PET-OMAD-S (machine-learned potential) predicts that a (110)-oriented tetragonal CdMg₂N₂ surface (space group I4/mmm) (4.4 Å slab) has a surface energy of 0.67 J/m².
MACE-MPA-0 (machine-learned potential) predicts that tetragonal Mn₂WTa₃ (space group P4/mmm) has an elastic constant C44 of 88.55 GPa, a Poisson's ratio (Hill average) of 0.333, a longitudinal speed of sound in a polycrystal of 5.278 km/s, a transverse speed of sound in a polycrystal of 2.644 km/s and an elastic Debye temperature of 355.0 K.
DFT-PBEsol gives a (110)-oriented monoclinic Na₅Cl₄Br surface (space group C2/m) (15.1 Å slab) an ionization potential of 6.34 eV.
r2SCAN+SOC predicts that orthorhombic MoWGe₄ (space group Cmmm) has a density of states within about 0.2 eV of the Fermi level of 0.185 states/eV per atom.
mBEEF gives a slab model of the (100) surface of Sn₂Co (about 13 Å thick, with zirconium in place of the outermost tin) a work function of 2.91 eV.
DFT-PBEsol predicts that orthorhombic Bi₄Hf₄Cd₃Mg (space group Amm2) has an energy of formation of -0.17 eV per atom.
DFT-PBEsol predicts that a (100)-oriented tetragonal Cd₅Se₄Te surface (space group I4̄) (19.5 Å slab) has an ionization potential of 5.53 eV.
r2SCAN+SOC gives Li substituting for Ag in Au4Ag (space group I4/mmm) (1 in 5) (remark: doubtful: it includes the strain energy of another functional's geometry) a substitution energy of -0.99 eV.
hybrid DFT (HSE06) gives palladium on the nickel site in cubic InNi₄Zr (space group F4̄3m) (1 of 16 replaced) (remark: doubtful: it includes the strain energy of another functional's geometry) a substitution energy of -0.37 eV.
DFT (r2SCAN) predicts that trigonal Nb₇TaN₄ (space group P3m1) has a lattice constant a of 3.124 Å and a lattice constant c of 19.38 Å.
optB88-vdW gives As substituting for Ge (site 7 of 7) in Pt5Ni3Ge7Si (space group Pm) (1 in 21) (remark: doubtful: it includes the strain energy of another functional's geometry) a substitution energy of 0.28 eV.
optPBE-vdW gives orthorhombic Cu₂LuYC₂ (space group Fmmm) (remark: doubtful: it includes the strain energy of another functional's geometry) an energy of mixing from YCuC and LuCuC in the P42/mmc structure of 1.966 meV/atom.
r2SCAN+rVV10 gives rhombohedral Ni₂Pt₂Fe (space group R3m) a density of states within about 0.2 eV of the Fermi level of 0.817 states/eV per atom, a spin polarisation near the Fermi level of -58.92 % and a largest spin moment on one atom of 3.147 μB.
DFT (r2SCAN) gives a (112̄0)-oriented hexagonal Co₂La surface (space group P6/mmm) (5.8 Å slab) a density of states within about 0.2 eV of the Fermi level of 0.509 states/eV per atom, a spin polarisation near the Fermi level of -36.34 % and a largest spin moment on one atom of 1.794 μB.
DFT (r2SCAN) predicts that the (110) surface of TiNb (space group P4/nmm) (6.9 Å film) has a work function of 4.59 eV.
DFT (r2SCAN) predicts that a (112̄0)-oriented hexagonal Mo₂CSi surface (space group P6̄m2) (5.9 Å slab) has a surface energy of 2.43 J/m².